| Compound | System | Functional | Remark | Zero-point correction to the solution energy at the most stable site (from triplet S2 gas) [eV] |
|---|---|---|---|---|
| added sulfur atom in amorphous Ti42Si8N50 | mean of the per-cell values | r²SCAN | not checked against measurements; the glass itself settled at a site, which makes this unsure; a most stable site has a host atom moved to another place, and a lower one may have been missed; a cell of the glass isn't fully settled; a site's energy may be too low, if the glass itself settled; a learned potential made the glass | 0.03 |